Computed values

Formula & Theory & Shortest distance across [Å] & Interface dipole [eV] \\
\hline
I41/amd Mo2N(101) on Pnma LaScO3(111) & r²SCAN+rVV10 & 1.99 & 2.02 \\
Mo2N(001) on top of BeO2H2(011) & r²SCAN+rVV10 & 1.88 & 1.03 \\